With PBE, we obtain for La2SnN2S2 [P-6m2] (pressure: 3 GPa) a volume of 20 Å³/atom.
Calculations on HfSSe [P3m1] (ε_biax = +0.5% in the (0001) plane) with vdW-DF yield an energy relative to the unstrained cell of 0.537 meV/atom and a mean in-plane stress, positive in tension of 0.662 GPa.
With PET-OMat-S (machine-learned potential), we obtain for the titanium niobium vanadium nitride Ti2Nb2VN5 [I4mm] (ε_biax = +1% in the (100) plane) a volume of 10 Å³/atom.
With LDA, we obtain for SnAsBr [P3m1] a lowest optical phonon at the zone centre (negative if imaginary) of 41.46 cm⁻¹.
With PBE, we obtain for Cr3Fe3Sn2 [P-6m2] (+2% uniaxial strain along [0001]) a computed band gap of 0.0 eV.
With MACE-MPA-0 (machine-learned potential), we obtain for WNb3STe7 [Pm] (remark: doubtful: it includes the strain energy of another functional's geometry) a formation energy of -0.4 eV/atom.
With AM05, we obtain for lithium indate (LiInO2) [R-3m] (remark: doubtful: it includes the strain energy of another functional's geometry) an energy relative to the P4/mmm structure of -286.4 meV/atom.
Calculations on MgCdZn8Se10 [P3m1] with PBE yield a computed band gap of 1.0 eV.